crystal & space group & functional & mean interatomic distance between bismuth and its 3 nearest neighbouring atoms [Å] \\
\hline
ScBi$_{3}$Se$_{4}$Te$_{2}$ & Cm & r²SCAN+D3(BJ) & 2.880 \\